LaNiO$_4$ [P$\bar{1}$]
functional: GW (G0W0 from r²SCAN)
calculated E$_g$ (direct): 2.02 eV
calculated fundamental gap including spin–orbit effects: 1.85 eV
spectral weight of the quasiparticle peak at the VBM: 0.68
quasiparticle renormalization factor Z at the CBM: 0.63

Ca3GeS4 [Pmm2]
functional: r²SCAN
energy separation ΔE to the next valence band: 1.81 eV